Computed values

MFM capacitor at 0 V (ferroelectric: tetragonal P4mm KNbO₃ (001), both electrodes: Ag (001)), 16 cation planes thick, ending in NbO2 below and KO above, fcc Ag strained to fit the film, abrupt single-domain model, polarized toward the top interface, planes counted from the interface that the polarization points away from / r2SCAN+rVV10 (remark: not checked against measurements) / local cation–anion polar displacement normal to the interface at cation plane 1 0.25 Å / local cation–anion polar displacement normal to the interface at cation plane 2 0.17 Å / local cation–anion polar displacement normal to the interface at cation plane 3 0.22 Å / local cation–anion polar displacement normal to the interface at cation plane 4 0.16 Å / local cation–anion polar displacement normal to the interface at cation plane 5 0.20 Å / local cation–anion polar displacement normal to the interface at cation plane 6 0.15 Å
short-circuited SrRuO₃/BaTiO₃/SrRuO₃ (001) capacitor with a tetragonal P4mm film and RuO₂-terminated electrodes, 17 cation layers, BaO-terminated, -3% biaxial strain, cubic perovskite SrRuO₃ strained to match the film, abrupt interfaces, single domain, layers numbered from the interface the polarization points away from / r2SCAN+rVV10 (remark: not checked against measurements) / local cation–anion polar displacement normal to the interface at cation plane 1 0.15 Å / local cation–anion polar displacement normal to the interface at cation plane 2 0.18 Å / local cation–anion polar displacement normal to the interface at cation plane 3 0.18 Å / local cation–anion polar displacement normal to the interface at cation plane 4 0.19 Å / local cation–anion polar displacement normal to the interface at cation plane 5 0.18 Å / local cation–anion polar displacement normal to the interface at cation plane 6 0.19 Å
a shorted capacitor of wurtzite ZnO (0001) between O-ended RuO2(101) electrodes, 8 cation planes thick, rutile RuO2 strained to fit the film, abrupt single-domain model, planes counted from the interface that the polarization points away from / r2SCAN+rVV10 (remark: not checked against measurements) / local cation–anion polar displacement normal to the interface at cation plane 1 0.57 Å / local cation–anion polar displacement normal to the interface at cation plane 2 0.58 Å / local cation–anion polar displacement normal to the interface at cation plane 3 0.59 Å / local cation–anion polar displacement normal to the interface at cation plane 4 0.59 Å / local cation–anion polar displacement normal to the interface at cation plane 5 0.59 Å / local cation–anion polar displacement normal to the interface at cation plane 6 0.59 Å
wurtzite ZnO(0001) film sandwiched between two Ir(111) electrodes under short-circuit boundary conditions, film: 8 cation layers, single domain, electrodes: FCC Ir strained to film, interfaces: abrupt, layer numbering: ascending in the direction of P / r2SCAN+rVV10 (remark: not checked against measurements) / local cation–anion polar displacement normal to the interface at cation plane 1 0.62 Å / local cation–anion polar displacement normal to the interface at cation plane 2 0.64 Å / local cation–anion polar displacement normal to the interface at cation plane 3 0.65 Å / local cation–anion polar displacement normal to the interface at cation plane 4 0.65 Å / local cation–anion polar displacement normal to the interface at cation plane 5 0.65 Å / local cation–anion polar displacement normal to the interface at cation plane 6 0.65 Å
a shorted capacitor of tetragonal (P4mm) BaTiO3 (001) between Rh(001) electrodes, 16 cation planes thick, ending in TiO2 below and BaO above, fcc Rh strained to fit the film, abrupt single-domain model, polarized toward the top interface, reached by spontaneous reversal from the opposite polarity, planes counted from the interface that the polarization points away from / r2SCAN+rVV10 (remark: not checked against measurements) / local cation–anion polar displacement normal to the interface at cation plane 1 0.08 Å / local cation–anion polar displacement normal to the interface at cation plane 2 0.14 Å / local cation–anion polar displacement normal to the interface at cation plane 3 0.15 Å / local cation–anion polar displacement normal to the interface at cation plane 4 0.14 Å / local cation–anion polar displacement normal to the interface at cation plane 5 0.15 Å / local cation–anion polar displacement normal to the interface at cation plane 6 0.14 Å
a shorted capacitor of wurtzite Al0.67Sc0.33N (0001) between Al-ended RhAl(001) electrodes, 8 cation planes thick, ordered alloy with zigzag chains of the rarer cation, CsCl-type RhAl strained to fit the film, abrupt single-domain model, planes counted from the interface that the polarization points away from / r2SCAN+rVV10 (remark: not checked against measurements; the electrode is strained by up to 5.3%) / local cation–anion polar displacement normal to the interface at cation plane 1 0.56 Å / local cation–anion polar displacement normal to the interface at cation plane 2 0.54 Å / local cation–anion polar displacement normal to the interface at cation plane 3 0.54 Å / local cation–anion polar displacement normal to the interface at cation plane 4 0.54 Å / local cation–anion polar displacement normal to the interface at cation plane 5 0.54 Å / local cation–anion polar displacement normal to the interface at cation plane 6 0.54 Å
short-circuited SrRuO₃/PbTiO₃/SrRuO₃ (001) capacitor with a tetragonal P4mm film and SrO-terminated electrodes, 25 cation planes thick, ending in TiO2, cubic perovskite SrRuO3 strained to fit the film, abrupt single-domain model, planes counted from the interface that the polarization points away from / r2SCAN+rVV10 (remark: not checked against measurements) / local cation–anion polar displacement normal to the interface at cation plane 1 0.24 Å / local cation–anion polar displacement normal to the interface at cation plane 2 0.27 Å / local cation–anion polar displacement normal to the interface at cation plane 3 0.23 Å / local cation–anion polar displacement normal to the interface at cation plane 4 0.28 Å / local cation–anion polar displacement normal to the interface at cation plane 5 0.22 Å / local cation–anion polar displacement normal to the interface at cation plane 6 0.28 Å
ferroelectric o-phase (Pca21) Hf₀.₅Zr₀.₅O₂ (111) layer between two grounded Ru (0001) contacts, 6 cation planes thick, ordered alloy, hcp Ru strained to fit the film, abrupt single-domain model, polarization counted from cubic fluorite, polarized from bottom to top, with one O vacancy just above cation plane 1 from the bottom (by its place in the cubic fluorite), on a site that is fourfold in the bulk, one per 45 Å², neutral cell, planes counted from the interface that the polarization points away from / r2SCAN+rVV10 (remark: not checked against measurements) / local cation–anion polar displacement normal to the interface at cation plane 1 -0.14 Å / local cation–anion polar displacement normal to the interface at cation plane 2 0.19 Å / local cation–anion polar displacement normal to the interface at cation plane 3 0.18 Å / local cation–anion polar displacement normal to the interface at cation plane 4 0.19 Å / local cation–anion polar displacement normal to the interface at cation plane 5 0.19 Å / local cation–anion polar displacement normal to the interface at cation plane 6 0.24 Å
wurtzite Al₀.₆₇Sc₀.₃₃N(0001) film sandwiched between two Mo(110) electrodes under short-circuit boundary conditions, 8 cation planes thick, ordered alloy with zigzag chains of the rarer cation, bcc Mo strained to fit the film, abrupt single-domain model, planes counted from the interface that the polarization points away from / r2SCAN+rVV10 (remark: not checked against measurements) / local cation–anion polar displacement normal to the interface at cation plane 1 0.54 Å / local cation–anion polar displacement normal to the interface at cation plane 2 0.51 Å / local cation–anion polar displacement normal to the interface at cation plane 3 0.52 Å / local cation–anion polar displacement normal to the interface at cation plane 4 0.52 Å / local cation–anion polar displacement normal to the interface at cation plane 5 0.52 Å / local cation–anion polar displacement normal to the interface at cation plane 6 0.52 Å
wurtzite Al₀.₆₇Sc₀.₃₃N(0001) film sandwiched between two Al(111) electrodes under short-circuit boundary conditions, 8 cation planes thick, ordered alloy with zigzag chains of the rarer cation, fcc Al strained to fit the film, abrupt single-domain model, with 1/3 N added for each outermost cation at its top interface, polarized away from the top interface, planes counted from the interface that the polarization points away from / r2SCAN+rVV10 (remark: not checked against measurements; an electrode reconstructed) / local cation–anion polar displacement normal to the interface at cation plane 1 0.49 Å / local cation–anion polar displacement normal to the interface at cation plane 2 0.52 Å / local cation–anion polar displacement normal to the interface at cation plane 3 0.52 Å / local cation–anion polar displacement normal to the interface at cation plane 4 0.51 Å / local cation–anion polar displacement normal to the interface at cation plane 5 0.51 Å / local cation–anion polar displacement normal to the interface at cation plane 6 0.51 Å
MFM capacitor at 0 V (ferroelectric: tetragonal P4mm PbTiO₃ (001), both electrodes: V (001)), 16 cation planes thick, ending in TiO2 below and PbO above, bcc V strained to fit the film, abrupt single-domain model, polarized away from the top interface, planes counted from the interface that the polarization points away from / r2SCAN+rVV10 (remark: not checked against measurements; the electrode is strained by up to 7.9%) / local cation–anion polar displacement normal to the interface at cation plane 1 0.46 Å / local cation–anion polar displacement normal to the interface at cation plane 2 0.34 Å / local cation–anion polar displacement normal to the interface at cation plane 3 0.48 Å / local cation–anion polar displacement normal to the interface at cation plane 4 0.34 Å / local cation–anion polar displacement normal to the interface at cation plane 5 0.46 Å / local cation–anion polar displacement normal to the interface at cation plane 6 0.33 Å
a shorted capacitor of wurtzite AlN (0001) between Rh(111) electrodes, 8 cation planes thick, fcc Rh strained to fit the film, abrupt single-domain model, planes counted from the interface that the polarization points away from / r2SCAN+rVV10 (remark: not checked against measurements) / local cation–anion polar displacement normal to the interface at cation plane 1 0.54 Å / local cation–anion polar displacement normal to the interface at cation plane 2 0.58 Å / local cation–anion polar displacement normal to the interface at cation plane 3 0.59 Å / local cation–anion polar displacement normal to the interface at cation plane 4 0.59 Å / local cation–anion polar displacement normal to the interface at cation plane 5 0.59 Å / local cation–anion polar displacement normal to the interface at cation plane 6 0.59 Å
wurtzite-type AlN(0001) capacitor with O-terminated IrO₂(100) electrodes at zero bias, 8 cation planes thick, rutile IrO2 strained to fit the film, single domain, planes counted from the interface that the polarization points away from / r2SCAN+rVV10 (remark: not checked against measurements; an electrode reconstructed; an interface reacted) / local cation–anion polar displacement normal to the interface at cation plane 1 0.89 Å / local cation–anion polar displacement normal to the interface at cation plane 2 0.58 Å / local cation–anion polar displacement normal to the interface at cation plane 3 0.58 Å / local cation–anion polar displacement normal to the interface at cation plane 4 0.58 Å / local cation–anion polar displacement normal to the interface at cation plane 5 0.58 Å / local cation–anion polar displacement normal to the interface at cation plane 6 0.58 Å
a shorted capacitor of tetragonal (P4mm) PbTiO3 (001) between Pt(001) electrodes, 17 cation planes thick, ending in PbO, fcc Pt strained to fit the film, abrupt single-domain model, with Sr in place of all the outermost cations at its top interface, polarized away from the top interface, planes counted from the interface that the polarization points away from / r2SCAN+rVV10 (remark: not checked against measurements) / local cation–anion polar displacement normal to the interface at cation plane 1 0.64 Å / local cation–anion polar displacement normal to the interface at cation plane 2 0.35 Å / local cation–anion polar displacement normal to the interface at cation plane 3 0.40 Å / local cation–anion polar displacement normal to the interface at cation plane 4 0.31 Å / local cation–anion polar displacement normal to the interface at cation plane 5 0.41 Å / local cation–anion polar displacement normal to the interface at cation plane 6 0.31 Å
MFM capacitor at 0 V (ferroelectric: tetragonal P4mm KNbO₃ (001), both electrodes: Au (001)), 17 cation planes thick, ending in NbO2, fcc Au strained to fit the film, abrupt single-domain model, planes counted from the interface that the polarization points away from / r2SCAN+rVV10 (remark: not checked against measurements) / local cation–anion polar displacement normal to the interface at cation plane 1 0.15 Å / local cation–anion polar displacement normal to the interface at cation plane 2 0.04 Å / local cation–anion polar displacement normal to the interface at cation plane 3 0.13 Å / local cation–anion polar displacement normal to the interface at cation plane 4 0.07 Å / local cation–anion polar displacement normal to the interface at cation plane 5 0.13 Å / local cation–anion polar displacement normal to the interface at cation plane 6 0.07 Å
MFM capacitor at 0 V (ferroelectric: tetragonal P4mm PbZr₀.₅Ti₀.₅O₃ (001), both electrodes: Pt (001)), 17 cation planes thick, ending in PbO, ordered alloy, fcc Pt strained to fit the film, abrupt single-domain model, planes counted from the interface that the polarization points away from / r2SCAN+rVV10 (remark: not checked against measurements) / local cation–anion polar displacement normal to the interface at cation plane 1 0.51 Å / local cation–anion polar displacement normal to the interface at cation plane 2 0.32 Å / local cation–anion polar displacement normal to the interface at cation plane 3 0.46 Å / local cation–anion polar displacement normal to the interface at cation plane 4 0.34 Å / local cation–anion polar displacement normal to the interface at cation plane 5 0.46 Å / local cation–anion polar displacement normal to the interface at cation plane 6 0.35 Å
wurtzite AlN(0001) film sandwiched between two W(110) electrodes under short-circuit boundary conditions, 8 cation planes thick, bcc W strained to fit the film, abrupt single-domain model, polarized from bottom to top, with one N moved from the film's outermost layer into the electrode at the top interface, one per 42 Å², neutral cell, planes counted from the interface that the polarization points away from / r2SCAN+rVV10 (remark: not checked against measurements) / local cation–anion polar displacement normal to the interface at cation plane 1 0.58 Å / local cation–anion polar displacement normal to the interface at cation plane 2 0.58 Å / local cation–anion polar displacement normal to the interface at cation plane 3 0.58 Å / local cation–anion polar displacement normal to the interface at cation plane 4 0.58 Å / local cation–anion polar displacement normal to the interface at cation plane 5 0.59 Å / local cation–anion polar displacement normal to the interface at cation plane 6 0.59 Å
wurtzite Zn₀.₆₇Mg₀.₃₃O(0001) film sandwiched between two Pt(111) electrodes under short-circuit boundary conditions, single-domain ordered alloy film of 8 cation planes, less abundant cation in zigzag chains, atomically sharp contacts to fcc platinum strained to the film, first plane at the interface P points away from / r2SCAN+rVV10 (remark: not checked against measurements) / local cation–anion polar displacement normal to the interface at cation plane 1 0.55 Å / local cation–anion polar displacement normal to the interface at cation plane 2 0.62 Å / local cation–anion polar displacement normal to the interface at cation plane 3 0.62 Å / local cation–anion polar displacement normal to the interface at cation plane 4 0.62 Å / local cation–anion polar displacement normal to the interface at cation plane 5 0.62 Å / local cation–anion polar displacement normal to the interface at cation plane 6 0.62 Å
wurtzite Al₀.₆₇Sc₀.₃₃N(0001) film sandwiched between two Pt(111) electrodes under short-circuit boundary conditions, 8 cation planes thick, ordered alloy with zigzag chains of the rarer cation, fcc Pt strained to fit the film, abrupt single-domain model, with 2/3 N added for each outermost cation at its top interface, polarized away from the top interface, planes counted from the interface that the polarization points away from / r2SCAN+rVV10 (remark: not checked against measurements; an electrode reconstructed) / local cation–anion polar displacement normal to the interface at cation plane 1 0.43 Å / local cation–anion polar displacement normal to the interface at cation plane 2 0.50 Å / local cation–anion polar displacement normal to the interface at cation plane 3 0.50 Å / local cation–anion polar displacement normal to the interface at cation plane 4 0.50 Å / local cation–anion polar displacement normal to the interface at cation plane 5 0.50 Å / local cation–anion polar displacement normal to the interface at cation plane 6 0.50 Å
short-circuited SrMoO₃/PbZr₀.₅Ti₀.₅O₃/SrMoO₃ (001) capacitor with a tetragonal P4mm film and SrO-terminated electrodes, 17 cation planes thick, ending in (Zr,Ti)O2, ordered alloy, cubic perovskite SrMoO3 strained to fit the film, abrupt single-domain model, planes counted from the interface that the polarization points away from / r2SCAN+rVV10 (remark: not checked against measurements) / local cation–anion polar displacement normal to the interface at cation plane 1 0.33 Å / local cation–anion polar displacement normal to the interface at cation plane 2 0.38 Å / local cation–anion polar displacement normal to the interface at cation plane 3 0.29 Å / local cation–anion polar displacement normal to the interface at cation plane 4 0.38 Å / local cation–anion polar displacement normal to the interface at cation plane 5 0.29 Å / local cation–anion polar displacement normal to the interface at cation plane 6 0.38 Å
a shorted capacitor of wurtzite AlN (0001) between Mo-ended MoN(0001) electrodes, 8 cation planes thick, NiAs-type MoN strained to fit the film, abrupt single-domain model, planes counted from the interface that the polarization points away from / r2SCAN+rVV10 (remark: not checked against measurements) / local cation–anion polar displacement normal to the interface at cation plane 1 0.60 Å / local cation–anion polar displacement normal to the interface at cation plane 2 0.59 Å / local cation–anion polar displacement normal to the interface at cation plane 3 0.60 Å / local cation–anion polar displacement normal to the interface at cation plane 4 0.60 Å / local cation–anion polar displacement normal to the interface at cation plane 5 0.60 Å / local cation–anion polar displacement normal to the interface at cation plane 6 0.60 Å
wurtzite-type AlN(0001) capacitor with Si-terminated NiSi₂(111) electrodes at zero bias, 8 cation planes thick, fluorite-type NiSi2 strained to fit the film, abrupt single-domain model, planes counted from the interface that the polarization points away from / r2SCAN+rVV10 (remark: not checked against measurements; the electrode is strained by up to 5.8%; an electrode reconstructed) / local cation–anion polar displacement normal to the interface at cation plane 1 0.58 Å / local cation–anion polar displacement normal to the interface at cation plane 2 0.60 Å / local cation–anion polar displacement normal to the interface at cation plane 3 0.60 Å / local cation–anion polar displacement normal to the interface at cation plane 4 0.60 Å / local cation–anion polar displacement normal to the interface at cation plane 5 0.60 Å / local cation–anion polar displacement normal to the interface at cation plane 6 0.60 Å
wurtzite-type Al₀.₆₇Sc₀.₃₃N(0001) capacitor with Al-terminated RuAl(001) electrodes at zero bias, 8 cation planes thick, ordered alloy with zigzag chains of the rarer cation, CsCl-type RuAl strained to fit the film, abrupt single-domain model, planes counted from the interface that the polarization points away from / r2SCAN+rVV10 (remark: not checked against measurements; the electrode is strained by up to 5.5%) / local cation–anion polar displacement normal to the interface at cation plane 1 0.52 Å / local cation–anion polar displacement normal to the interface at cation plane 2 0.51 Å / local cation–anion polar displacement normal to the interface at cation plane 3 0.50 Å / local cation–anion polar displacement normal to the interface at cation plane 4 0.51 Å / local cation–anion polar displacement normal to the interface at cation plane 5 0.51 Å / local cation–anion polar displacement normal to the interface at cation plane 6 0.50 Å
wurtzite-structured AlN(0001) thin film with cobalt (0001) top and bottom electrodes shorted together, 8 cation planes thick, hcp Co strained to fit the film, abrupt single-domain model, planes counted from the interface that the polarization points away from / r2SCAN+rVV10 (remark: not checked against measurements; an electrode reconstructed) / local cation–anion polar displacement normal to the interface at cation plane 1 0.57 Å / local cation–anion polar displacement normal to the interface at cation plane 2 0.59 Å / local cation–anion polar displacement normal to the interface at cation plane 3 0.59 Å / local cation–anion polar displacement normal to the interface at cation plane 4 0.59 Å / local cation–anion polar displacement normal to the interface at cation plane 5 0.59 Å / local cation–anion polar displacement normal to the interface at cation plane 6 0.59 Å